{"compound": "Pr3WO6Cl3", "space_group": "No. 176", "system": "evaluated at temperature T = 300 K", "method": "r²SCAN", "lattice thermal conductivity within one 100 nm grain (a) [W/(m K)]": 1.6, "lattice thermal conductivity within one 100 nm grain (b) [W/(m K)]": 1.6, "lattice thermal conductivity within one 100 nm grain (c) [W/(m K)]": 4.0}
{"compound": "LaAlO3", "space_group": "Imma", "system": "at 300 K", "method": "r²SCAN", "lattice thermal conductivity within one 100 nm grain (a) [W/(m K)]": 9.2, "lattice thermal conductivity within one 100 nm grain (b) [W/(m K)]": 8.1, "lattice thermal conductivity within one 100 nm grain (c) [W/(m K)]": 8.6}
{"compound": "ZnIn2Te2Se2", "space_group": "No. 1", "system": "evaluated at temperature T = 300 K", "method": "r2SCAN+rVV10", "lattice thermal conductivity within one 100 nm grain (a) [W/(m K)]": 2.2, "lattice thermal conductivity within one 100 nm grain (b) [W/(m K)]": 2.4, "lattice thermal conductivity within one 100 nm grain (c) [W/(m K)]": 2.5}
{"compound": "Y3MnO6", "space_group": "Cmc21", "system": "at 300 K", "method": "r2SCAN+U", "lattice thermal conductivity within one 100 nm grain (a) [W/(m K)]": 2.2, "lattice thermal conductivity within one 100 nm grain (b) [W/(m K)]": 2.0, "lattice thermal conductivity within one 100 nm grain (c) [W/(m K)]": 2.9}
{"compound": "NiAs2O4", "space_group": "No. 135", "system": "evaluated at temperature T = 300 K", "method": "r2SCAN+U", "lattice thermal conductivity within one 100 nm grain (a) [W/(m K)]": 3.4, "lattice thermal conductivity within one 100 nm grain (b) [W/(m K)]": 3.4, "lattice thermal conductivity within one 100 nm grain (c) [W/(m K)]": 6.1}
{"compound": "MgFe(CO3)2", "space_group": "No. 2", "system": "evaluated at temperature T = 300 K", "method": "r2SCAN+U", "lattice thermal conductivity within one 100 nm grain (a) [W/(m K)]": 8.1, "lattice thermal conductivity within one 100 nm grain (b) [W/(m K)]": 7.9, "lattice thermal conductivity within one 100 nm grain (c) [W/(m K)]": 7.0}
{"compound": "Zn2SiO4-II", "system": "evaluated at temperature T = 300 K", "method": "r²SCAN", "lattice thermal conductivity within one 100 nm grain (a) [W/(m K)]": 5.9, "lattice thermal conductivity within one 100 nm grain (b) [W/(m K)]": 5.9, "lattice thermal conductivity within one 100 nm grain (c) [W/(m K)]": 5.7}
{"compound": "CuCoSnS4", "space_group": "No. 74", "system": "evaluated at temperature T = 600 K", "method": "r²SCAN", "lattice thermal conductivity within one 100 nm grain (a) [W/(m K)]": 2.4, "lattice thermal conductivity within one 100 nm grain (b) [W/(m K)]": 2.2, "lattice thermal conductivity within one 100 nm grain (c) [W/(m K)]": 2.0}